YSnBi in Cmcm, orthorhombic / r2SCAN+rVV10 / density of states at the Fermi level with spin-orbit coupling: 0.34 per eV per atom